Relaxed structures from a DFT study of a Ge vacancy near the interface of Al2O3 on Ge(001)

They can include metastable forms and reference structures, such as a clean host or a free molecule. Learned potentials proposed many of the starting structures, and made any amorphous part.

A periodic cell (Al52Ge95H4O90, charge -4), relaxed in r2SCAN:
241
Lattice="11.3521 0 0 0 11.3521 0 0.9681 0.4424 29.8057" pbc="T T T"
O 8.515 8.777 0.069
Ge 2.081 1.976 0.514
Ge 4.409 4.242 0.472
Ge 5.038 10.574 0.45
Ge 7.494 1.422 0.713
Ge 10.601 4.881 0.748
Ge 1.082 6.544 0.818
Ge 7.467 7.463 0.838
Ge 9.884 9.723 0.882
Ge 3.352 0.32 1.886
Ge 5.98 2.94 1.919
Ge 0.3 3.02 1.911
Ge 3.085 5.736 1.962
Ge 5.841 8.802 2.006
Ge 8.851 5.859 2.105
Ge 0.244 8.475 2.076
Ge 8.783 0.064 2.218
Ge 1.766 10.122 3.223
Ge 10.297 1.554 3.409
Ge 7.343 4.409 3.378
Ge 4.472 7.249 3.351
Ge 4.641 1.586 3.501
Ge 1.767 4.29 3.465
Ge 10.2 7.225 3.633
Ge 7.35 9.994 3.571
Ge 0.377 0.125 4.787
Ge 8.8 2.968 4.799
Ge 5.936 5.843 4.797
Ge 3.083 8.677 4.776
Ge 5.983 0.122 4.93
Ge 3.168 2.932 4.913
Ge 0.327 5.737 4.884
Ge 8.788 8.634 4.998
Ge 1.748 1.499 6.305
Ge 7.415 1.56 6.297
Ge 10.225 4.346 6.271
Ge 4.555 4.414 6.269
Ge 1.705 7.239 6.257
Ge 7.351 7.185 6.321
Ge 4.522 10.036 6.269
Ge 10.267 10.104 6.271
Ge 8.839 0.139 7.709
Ge 0.287 2.928 7.689
Ge 5.96 2.971 7.693
Ge 3.128 5.817 7.681
Ge 8.809 5.763 7.696
Ge 5.942 8.627 7.706
Ge 0.297 8.65 7.695
Ge 3.152 11.44 7.73
Ge 4.575 1.527 9.15
Ge 10.254 1.521 9.146
Ge 1.726 4.353 9.101
Ge 7.4 4.353 9.116
Ge 4.533 7.216 9.124
Ge 10.214 7.212 9.112
Ge 1.729 10.03 9.135
Ge 7.372 10.067 9.115
Ge 0.409 0.188 10.545
Ge 8.785 2.918 10.536
Ge 5.98 5.793 10.5
Ge 11.655 5.783 10.517
Ge 8.782 8.622 10.535
Ge 3.054 2.857 10.562
Ge 3.226 8.704 10.555
Ge 5.944 11.417 10.606
Ge 4.585 4.307 11.85
Ge 10.278 10.083 11.835
Ge 10.195 4.353 11.917
Ge 1.761 7.234 11.881
Ge 7.409 1.517 12.022
Ge 7.319 7.223 11.988
Ge 4.268 10.34 12.127
Ge 1.901 1.328 12.198
Ge 3.188 5.749 13.227
Ge 5.84 8.791 13.24
Ge 11.595 2.845 13.285
Ge 8.751 5.711 13.347
Ge 11.697 8.71 13.256
Ge 5.853 2.89 13.412
Ge 8.968 11.446 13.373
Ge 4.454 1.144 14.58
Ge 1.79 4.246 14.564
Ge 10.215 7.247 14.621
Ge 4.474 7.273 14.67
Ge 7.361 10.117 14.652
Ge 7.408 4.226 14.831
Ge 10.337 1.507 14.985
Ge 0.713 9.525 15.537
Ge 11.763 5.778 15.802
Ge 6.48 0.661 15.933
Ge 6.238 6.077 15.923
Ge 3.131 2.724 16.016
Ge 8.603 8.539 15.995
Ge 2.698 8.29 16.14
Ge 8.352 2.333 16.159
Ge 0.714 0.411 16.571
O 7.468 7.208 16.677
H 11.002 5.072 16.947
O 1.573 6.811 16.863
O 1.793 1.924 17.12
O 3.565 9.043 17.445
O 9.109 9.408 17.408
H 6.232 11.568 17.369
O 6.176 3.341 17.548
O 3.374 3.727 17.541
O 5.608 5.975 17.647
O 8.724 2.472 17.942
Al 4.944 4.357 18.163
O 6.457 9.154 18.173
O 11.619 11.175 18.18
Al 1.823 3.165 18.527
Al 6.578 7.352 18.477
Al 0.957 6.746 18.57
Al 4.76 9.174 18.65
Al 6.993 2.521 18.887
O 1.647 5.097 18.92
O 11.425 3.056 18.981
Al 8.294 9.35 18.972
O 1.182 8.356 19.098
O 5.734 1.392 19.324
Al 11.626 9.821 19.336
O 10.733 6.203 19.36
O 8.09 7.554 19.401
Al 9.869 2.223 19.473
O 5.05 7.7 19.585
O 4.447 4.728 19.801
O 10.017 9.168 19.866
O 4.434 10.412 19.883
Al 11.212 4.564 20.049
O 7.652 10.624 20.047
O 8.191 1.789 20.13
O 6.946 3.869 20.111
O 2.518 3.006 20.203
Al 5.998 11.332 20.188
Al 9.75 7.432 20.312
Al 2.747 4.89 20.35
O 10.288 0.683 20.582
O 9.757 3.729 20.643
O 1.358 10.672 20.698
Al 5.652 4.435 21.146
O 2.971 6.545 21.1
Al 3.094 10.482 21.057
Al 8.562 0.352 21.256
Al 8.188 3.232 21.336
Al 4.537 7.511 21.262
O 1.067 4.912 21.351
Al 11.639 0.425 21.643
O 5.626 6.127 21.714
O 11.186 7.364 21.741
O 8.769 6.997 21.834
Al 2.713 2.4 21.86
Al 1.401 6.566 21.944
O 3.425 0.659 22.015
O 3.515 9.003 21.996
O 6.192 11.476 21.986
O 4.545 3.352 22.068
O 6.233 8.49 22.143
O 0.97 1.887 22.322
Al 7.066 6.941 22.303
O 8.582 1.764 22.442
O 7.318 4.317 22.467
O 8.489 10.383 22.646
Al 4.874 0.598 23.063
Al 10.035 7.12 23.054
Al 6.745 9.901 23.062
O 11.261 10.902 23.161
O 2.564 3.251 23.504
O 1.736 6.683 23.61
Al 4.285 3.489 23.811
Al 3.842 9.081 23.753
Al 9.725 10.283 23.943
O 5.089 10.389 23.896
Al 0.876 2.693 24.027
O 7.37 6.481 24.003
Al 8.793 1.88 24.136
Al 7.115 4.612 24.168
O 10.365 5.809 24.249
O 9.99 8.485 24.174
O 4.819 1.85 24.298
O 10.258 2.889 24.374
O 4.416 7.622 24.408
O 7.345 2.765 24.647
O 5.287 4.792 24.56
O 2.567 10.026 24.635
Al 1.029 10.927 24.562
Al 12.11 5.93 24.732
O 7.144 9.173 24.83
O 9.009 11.641 24.946
O 1.297 1.247 25.061
O 0.831 4.235 25.175
Al 9.929 4.381 25.373
Al 4.904 6.367 25.446
Al 7.635 7.529 25.382
O 11.211 10.082 25.596
O 8.16 4.718 25.721
Al 10.708 8.282 25.94
Al 5.166 1.501 26.039
O 12.007 6.997 26.144
O 6.568 0.414 26.172
Al 6.413 10.014 26.262
O 3.719 0.594 26.435
Al 7.296 3.248 26.385
O 9.039 7.68 26.419
Al 3.243 10.157 26.356
O 6.338 6.923 26.479
O 2.754 3.109 26.634
O 3.773 5.896 26.724
Al 8.395 11.723 26.703
Al 2.124 1.45 26.767
O 5.623 3.007 26.835
O 8.459 2.161 27.048
Al 0.905 3.836 26.953
O 10.441 4.031 27.036
O 2.755 8.515 26.955
O 4.877 9.619 26.951
O 1.7 10.979 27.228
Al 2.14 6.841 27.268
O 7.919 10.002 27.31
Al 11.272 10.584 27.44
O 9.997 0.409 27.533
O 11.945 2.174 27.514
Al 3.474 4.351 27.595
O 10.716 8.922 27.665
Al 10.138 2.277 27.795
O 1.771 5.094 27.839
Al 8.979 8.709 27.962
Al 6.4 6.843 28.283
Al 3.87 8.619 28.431
O 6.27 5.203 28.869
O 7.996 7.491 28.895
H 5.577 10.519 28.901
O 2.639 1.374 28.963
O 2.536 7.333 28.967
Al 2.136 11.061 29.002
O 5.236 7.794 29.061
H 10.999 5.07 29.171
O 3.965 3.797 29.33
O 11.768 10.821 29.303
O 3.291 9.929 29.441
O 9.668 2.57 29.48
O 7.342 0.741 29.682

A periodic cell (Al52Ge95H4O90, charge +1, net moment 1 μB), relaxed in r2SCAN:
241
Lattice="11.3521 0 0 0 11.3521 0 0.9681 0.4424 29.8057" pbc="T T T"
O 8.549 8.716 0.093
Ge 5.05 10.544 0.443
Ge 2.091 1.945 0.504
Ge 4.419 4.202 0.465
Ge 7.51 1.399 0.694
Ge 10.621 4.846 0.739
Ge 1.097 6.519 0.807
Ge 7.482 7.418 0.844
Ge 9.906 9.687 0.868
Ge 3.38 0.302 1.895
Ge 6.007 2.917 1.934
Ge 0.344 3.011 1.923
Ge 3.117 5.725 1.954
Ge 5.871 8.783 2.005
Ge 8.885 5.828 2.112
Ge 0.287 8.458 2.082
Ge 8.818 0.042 2.208
Ge 1.806 10.1 3.227
Ge 4.514 7.227 3.34
Ge 10.345 1.524 3.388
Ge 7.388 4.381 3.382
Ge 4.675 1.569 3.505
Ge 1.812 4.283 3.46
Ge 10.231 7.212 3.623
Ge 7.384 9.98 3.554
Ge 0.418 0.106 4.8
Ge 8.871 2.949 4.794
Ge 5.987 5.832 4.802
Ge 3.138 8.659 4.784
Ge 6.033 0.111 4.934
Ge 3.215 2.932 4.929
Ge 0.371 5.717 4.879
Ge 8.821 8.621 4.998
Ge 1.758 7.206 6.238
Ge 1.802 1.487 6.303
Ge 7.496 1.537 6.276
Ge 10.29 4.325 6.273
Ge 4.622 4.411 6.277
Ge 7.403 7.167 6.33
Ge 4.587 10.016 6.264
Ge 10.307 10.074 6.266
Ge 8.899 0.121 7.727
Ge 0.361 2.919 7.712
Ge 6.072 2.978 7.677
Ge 8.876 5.741 7.702
Ge 3.199 5.825 7.71
Ge 0.332 8.596 7.672
Ge 6 8.616 7.73
Ge 3.222 11.426 7.721
Ge 4.68 1.533 9.082
Ge 7.49 4.346 9.139
Ge 1.796 4.361 9.118
Ge 10.279 7.172 9.127
Ge 1.777 9.975 9.056
Ge 7.441 10.043 9.135
Ge 10.314 1.52 9.154
Ge 4.608 7.214 9.17
Ge 3.258 2.922 10.527
Ge 6.052 5.761 10.54
Ge 0.453 11.431 10.483
Ge 8.858 2.886 10.59
Ge 0.381 5.768 10.577
Ge 8.858 8.606 10.56
Ge 3.174 8.655 10.57
Ge 6.042 11.481 10.601
Ge 2.07 1.255 11.912
Ge 10.396 10.015 11.862
Ge 4.775 4.239 11.954
Ge 10.357 4.253 11.956
Ge 1.782 7.218 12.013
Ge 7.372 7.23 11.991
Ge 4.286 10.355 11.973
Ge 7.446 1.549 12.097
Ge 3.332 5.714 13.257
Ge 5.742 8.784 13.334
Ge 9.06 11.422 13.318
Ge 0.508 2.678 13.354
Ge 8.883 5.711 13.365
Ge 11.781 8.759 13.457
Ge 5.84 2.712 13.656
Ge 7.492 9.994 14.536
Ge 1.979 4.181 14.604
Ge 10.322 7.198 14.665
Ge 7.5 4.218 14.776
Ge 4.519 7.184 14.807
Ge 2.075 10.217 14.751
Ge 10.514 1.351 14.97
Ge 11.855 5.709 15.836
Ge 6.333 6 15.997
Ge 8.668 8.44 16.021
Ge 7.213 0.436 16.095
Ge 8.654 2.462 16.113
Ge 2.708 8.3 16.159
Ge 3.158 2.634 16.261
Ge 0.8 11.563 16.594
O 7.502 7.194 16.714
H 11.088 4.966 16.949
O 1.461 6.939 16.874
Ge 5.284 1.514 16.982
O 1.742 1.853 17.199
O 5.984 3.179 17.348
O 9.165 9.343 17.401
H 7.759 11.301 17.435
O 3.451 9.084 17.512
O 3.382 3.692 17.72
O 5.721 5.892 17.72
O 8.725 2.554 17.975
O 6.381 9.175 18.136
O 11.615 10.988 18.129
Al 5.025 4.372 18.43
Al 6.555 7.389 18.526
Al 1.745 3.173 18.613
Al 0.896 6.765 18.61
Al 4.697 9.16 18.666
O 5.814 1.237 18.801
Al 7.074 2.597 18.822
O 1.539 5.099 18.925
O 11.342 3.072 19.015
Al 8.356 9.367 18.983
O 1.201 8.319 19.221
O 10.65 6.231 19.35
O 8.058 7.613 19.43
Al 11.638 9.768 19.415
Al 9.82 2.253 19.548
O 5.014 7.702 19.593
O 6.455 3.993 19.671
O 4.39 10.486 19.826
O 4.24 4.849 19.906
O 10 9.181 19.892
O 7.649 10.685 19.961
Al 5.98 11.322 20.027
Al 11.14 4.616 20.055
O 8.007 1.968 20.226
O 2.419 3.027 20.262
Al 2.582 4.939 20.422
Al 9.714 7.445 20.358
O 10.142 0.736 20.568
O 9.689 3.774 20.684
O 1.296 10.718 20.701
O 2.856 6.605 21.123
Al 3.049 10.516 21.052
Al 5.537 4.442 21.155
Al 8.32 0.365 21.349
Al 4.44 7.484 21.257
O 0.953 4.985 21.373
Al 11.519 0.453 21.636
Al 8.311 3.156 21.565
O 6.237 0.517 21.69
O 5.565 6.132 21.723
O 8.724 6.922 21.825
O 11.096 7.424 21.754
Al 2.648 2.375 21.89
O 3.509 9.031 21.949
O 3.419 0.676 21.976
Al 1.311 6.652 21.973
O 4.52 3.277 22.063
O 6.256 8.492 22.129
O 0.897 1.887 22.328
O 7.169 4.235 22.318
Al 7.022 6.933 22.279
O 8.678 1.716 22.534
O 8.366 10.389 22.707
Al 4.969 0.71 22.909
Al 9.967 7.103 23.078
O 11.203 10.887 23.14
Al 6.774 9.711 23.248
O 2.522 3.248 23.498
O 1.67 6.745 23.628
Al 3.875 9.143 23.7
O 5.179 10.456 23.686
Al 4.243 3.459 23.818
Al 0.837 2.692 24.047
O 7.354 6.428 23.962
Al 9.703 10.268 23.963
Al 7.056 4.58 24.108
O 9.898 8.471 24.187
O 4.826 1.83 24.271
Al 8.81 1.847 24.252
O 10.335 5.799 24.254
O 10.239 2.896 24.409
O 4.444 7.68 24.374
O 5.248 4.792 24.507
Al 1.022 10.907 24.525
O 7.335 2.777 24.589
O 2.599 10.049 24.6
Al 12.086 5.926 24.742
O 7.096 9.071 24.925
O 1.271 1.226 25.038
O 8.994 11.591 24.988
O 0.82 4.235 25.179
Al 9.901 4.396 25.4
Al 4.864 6.381 25.413
Al 7.636 7.404 25.417
O 11.211 10.051 25.566
O 8.119 4.724 25.688
Al 10.692 8.258 25.947
Al 5.157 1.459 26.013
O 11.979 6.969 26.165
O 6.559 11.715 26.189
Al 3.219 10.135 26.35
O 3.705 0.57 26.418
Al 7.27 3.252 26.358
O 9.033 7.618 26.446
Al 6.418 9.962 26.362
O 6.306 6.86 26.483
O 2.748 3.09 26.614
Al 2.108 1.433 26.727
O 3.738 5.88 26.683
Al 8.378 11.692 26.741
O 5.606 2.98 26.799
O 8.466 2.154 26.962
Al 0.898 3.831 26.956
O 2.734 8.498 26.952
O 4.851 9.597 26.973
O 10.428 4.038 27.052
O 1.686 10.966 27.215
Al 2.125 6.821 27.265
O 7.92 9.969 27.368
Al 11.259 10.576 27.421
O 11.934 2.16 27.488
Al 3.474 4.328 27.572
O 9.982 11.751 27.552
O 10.701 8.918 27.654
Al 10.133 2.271 27.768
O 1.779 5.067 27.862
Al 8.982 8.659 27.976
Al 6.387 6.806 28.289
Al 3.865 8.606 28.427
O 6.267 5.16 28.865
O 7.989 7.452 28.919
H 5.568 10.489 28.903
O 2.623 1.353 28.975
O 2.537 7.317 28.967
Al 2.133 11.037 28.984
O 5.227 7.767 29.064
H 10.997 5.011 29.177
O 3.978 3.755 29.342
O 11.766 10.794 29.297
O 9.641 2.574 29.451
O 3.287 9.912 29.454
O 7.352 0.714 29.686

A periodic cell (Al52Ge95H4O90, charge -1, net moment 1 μB), relaxed in r2SCAN:
241
Lattice="11.3521 0 0 0 11.3521 0 0.9681 0.4424 29.8057" pbc="T T T"
O 8.546 8.727 0.077
Ge 2.086 1.953 0.512
Ge 4.417 4.216 0.479
Ge 5.054 10.564 0.451
Ge 7.503 1.414 0.699
Ge 10.627 4.87 0.755
Ge 1.104 6.536 0.819
Ge 7.481 7.432 0.849
Ge 9.904 9.698 0.876
Ge 3.381 0.32 1.899
Ge 6.005 2.929 1.925
Ge 0.339 3.023 1.929
Ge 3.113 5.736 1.958
Ge 5.871 8.798 2.007
Ge 8.88 5.846 2.118
Ge 0.275 8.47 2.079
Ge 8.812 0.058 2.196
Ge 1.796 10.116 3.236
Ge 4.508 7.244 3.349
Ge 10.334 1.539 3.397
Ge 7.378 4.396 3.385
Ge 4.674 1.588 3.514
Ge 1.808 4.294 3.471
Ge 10.229 7.224 3.634
Ge 7.383 9.996 3.56
Ge 0.41 0.127 4.801
Ge 8.857 2.963 4.792
Ge 5.98 5.846 4.8
Ge 3.131 8.677 4.781
Ge 6.031 0.124 4.928
Ge 3.212 2.947 4.927
Ge 0.364 5.735 4.878
Ge 8.816 8.638 4.994
Ge 1.748 7.228 6.246
Ge 1.797 1.506 6.308
Ge 7.481 1.558 6.285
Ge 10.277 4.343 6.273
Ge 4.614 4.429 6.285
Ge 7.396 7.185 6.329
Ge 4.578 10.038 6.266
Ge 10.297 10.093 6.273
Ge 8.888 0.142 7.723
Ge 0.35 2.942 7.705
Ge 6.057 2.994 7.677
Ge 3.187 5.847 7.702
Ge 8.862 5.76 7.699
Ge 0.323 8.622 7.672
Ge 5.992 8.634 7.722
Ge 3.214 11.447 7.72
Ge 4.667 1.55 9.1
Ge 10.302 1.547 9.148
Ge 1.781 4.387 9.118
Ge 7.471 4.367 9.14
Ge 10.263 7.197 9.125
Ge 1.764 10.009 9.067
Ge 7.431 10.06 9.135
Ge 4.597 7.236 9.164
Ge 3.229 2.942 10.523
Ge 6.025 5.779 10.534
Ge 0.444 11.476 10.489
Ge 8.845 2.91 10.579
Ge 0.364 5.797 10.57
Ge 8.848 8.628 10.557
Ge 3.175 8.686 10.561
Ge 6.03 11.488 10.603
Ge 2.02 1.322 11.948
Ge 10.326 4.292 11.946
Ge 10.382 10.05 11.861
Ge 4.743 4.263 11.959
Ge 7.355 7.246 11.978
Ge 1.772 7.254 11.997
Ge 4.288 10.359 11.996
Ge 7.441 1.567 12.088
Ge 3.275 5.728 13.233
Ge 5.75 8.788 13.331
Ge 9.038 11.448 13.31
Ge 0.461 2.76 13.37
Ge 8.853 5.737 13.362
Ge 11.775 8.791 13.434
Ge 5.815 2.707 13.63
Ge 7.463 10.037 14.546
Ge 1.929 4.248 14.641
Ge 10.281 7.256 14.638
Ge 2.074 10.249 14.742
Ge 7.483 4.21 14.765
Ge 4.498 7.182 14.776
Ge 10.487 1.383 14.965
Ge 11.798 5.774 15.8
Ge 6.306 5.991 15.969
Ge 8.634 8.463 15.996
Ge 7.136 0.449 16.126
Ge 8.608 2.44 16.113
Ge 2.713 8.322 16.135
Ge 3.159 2.587 16.175
Ge 0.784 11.583 16.575
O 7.462 7.205 16.696
H 11.029 5.05 16.928
O 1.439 6.978 16.856
Ge 5.175 1.365 17.151
O 1.705 1.855 17.169
O 5.951 3.067 17.402
O 9.177 9.298 17.404
H 7.832 11.283 17.392
O 3.478 9.067 17.507
O 3.378 3.659 17.677
O 5.73 5.846 17.707
O 8.728 2.54 17.989
O 11.628 10.974 18.121
O 6.415 9.169 18.176
Al 5.022 4.315 18.395
Al 6.574 7.353 18.499
Al 1.765 3.151 18.559
Al 0.904 6.76 18.582
Al 4.718 9.141 18.66
Al 7.078 2.552 18.839
O 5.865 1.185 18.937
O 1.55 5.095 18.904
O 11.361 3.062 19.006
Al 8.357 9.339 18.973
O 1.218 8.299 19.24
O 10.665 6.218 19.345
O 8.069 7.577 19.425
Al 11.65 9.752 19.395
Al 9.834 2.247 19.529
O 5.026 7.672 19.576
O 6.497 3.976 19.681
O 4.262 4.819 19.886
O 10.017 9.158 19.884
O 4.418 10.436 19.857
Al 11.162 4.6 20.032
O 7.697 10.641 20.005
Al 6.023 11.241 20.095
O 8.038 1.937 20.246
O 2.433 3.007 20.235
Al 9.726 7.427 20.345
Al 2.598 4.916 20.384
O 10.177 0.726 20.569
O 9.71 3.765 20.677
O 1.318 10.7 20.699
Al 5.561 4.434 21.132
O 2.875 6.576 21.109
Al 3.064 10.489 21.056
Al 4.445 7.462 21.235
Al 8.396 0.348 21.347
O 0.974 4.96 21.356
Al 11.554 0.441 21.632
Al 8.332 3.145 21.555
O 5.584 6.126 21.717
O 11.115 7.402 21.75
O 6.268 0.411 21.773
O 8.739 6.925 21.827
Al 2.672 2.369 21.867
O 3.436 0.658 21.978
Al 1.328 6.625 21.955
O 3.517 9.003 21.96
O 4.548 3.266 22.052
O 6.276 8.504 22.123
O 0.925 1.878 22.325
O 7.197 4.228 22.319
Al 7.035 6.943 22.273
O 8.712 1.709 22.538
O 8.42 10.377 22.713
Al 4.966 0.675 22.938
Al 9.987 7.098 23.071
O 11.234 10.886 23.144
Al 6.791 9.748 23.219
O 2.548 3.242 23.484
O 1.689 6.725 23.611
Al 3.883 9.115 23.712
O 5.171 10.43 23.727
Al 4.269 3.45 23.803
Al 0.865 2.688 24.041
O 7.364 6.429 23.957
Al 9.737 10.262 23.975
Al 7.075 4.578 24.097
O 10.352 5.791 24.247
O 9.933 8.461 24.187
O 4.836 1.821 24.276
Al 8.831 1.842 24.252
O 10.262 2.892 24.408
O 4.45 7.651 24.38
O 5.267 4.779 24.507
Al 1.041 10.911 24.534
O 7.352 2.77 24.581
O 2.608 10.039 24.605
Al 12.104 5.922 24.734
O 7.115 9.078 24.904
O 1.296 1.23 25.043
O 9.013 11.587 24.991
O 0.846 4.232 25.172
Al 9.914 4.392 25.391
Al 4.879 6.362 25.421
Al 7.644 7.413 25.407
O 11.217 10.057 25.565
O 8.135 4.719 25.677
Al 10.701 8.255 25.945
Al 5.171 1.455 26.02
O 11.993 6.972 26.153
O 6.574 11.713 26.182
Al 7.287 3.246 26.346
Al 6.43 9.96 26.343
O 3.717 0.572 26.427
O 9.041 7.62 26.44
Al 3.231 10.137 26.353
O 6.323 6.855 26.478
O 2.757 3.095 26.632
Al 2.122 1.437 26.748
O 3.747 5.878 26.692
Al 8.391 11.687 26.74
O 5.632 2.97 26.796
O 8.487 2.151 26.944
O 2.739 8.501 26.95
Al 0.904 3.832 26.952
O 10.438 4.042 27.042
O 4.863 9.591 26.95
O 1.694 10.969 27.213
Al 2.13 6.826 27.268
O 7.931 9.964 27.356
Al 11.269 10.574 27.432
O 11.937 2.163 27.485
Al 3.463 4.341 27.597
O 10.713 8.913 27.649
O 9.99 11.747 27.557
Al 10.138 2.272 27.772
O 1.771 5.078 27.855
Al 8.993 8.66 27.983
Al 6.399 6.806 28.289
Al 3.869 8.602 28.426
O 6.259 5.165 28.864
O 7.999 7.449 28.915
H 5.57 10.504 28.912
O 2.623 1.359 28.971
O 2.548 7.316 28.966
O 5.242 7.778 29.05
Al 2.138 11.041 28.989
H 11.013 5.042 29.188
O 3.968 3.77 29.343
O 11.774 10.791 29.293
O 9.633 2.585 29.441
O 3.297 9.915 29.437
O 7.351 0.732 29.669
